DFT results

| Compound | Space group | Case | Method | Computed bandgap energy [eV] | expt. |
|---|---|---|---|---|---|
| Bi2Se3 | No. 167 | on the lattice of Bi2S3 | HSE06 | 0.77 | unstrained Bi2Se3 (tetradymite type, R-3m): band gap = 0.28 eV |
| ordered In0.25Ga0.5Al0.25Sb | No. 38 | - | MS-PBEl | 0.16 | - |
| YIn4As5 | No. 119 | - | HISS | 1.02 | - |
| wurtzite SiC | - | +3% shear strain between [1-100] and [0001] | B3LYP | 3.92 | unstrained SiC (2H, P63mc): band gap = 3.2 eV |